Within DFT (PBE), WNb4CN4 (R3m, rhombohedral) is found to have an E_form of -0.7 eV per atom.

CuAu-type GaCuSe2 was studied in PET-OMAD-S (machine-learned potential), where its energy relative to the I-42d ordering equals 8.183 meV per atom.

Within DFT (PBE), WRb2Cl6 (Fm-3m, cubic) is found to have a cell parameter a of 10.20 Å, a volumetric mass density of 3.552 g/cm3, a mean distance to the closest neighbouring atom of 2.659 Å, a shortest bond length from Cl to its first coordination sphere of 2.387 Å and a longest Cl bond length in the first coordination shell of 2.387 Å. Experimentally, WRb2Cl6 (Fm-3m) has a = 10 Å (K2PtCl6 type, X-ray powder diffraction).

AlBiO3 (Imma, orthorhombic) was studied in SevenNet-0 (machine-learned potential), where its E_form equals -2.1 eV per atom.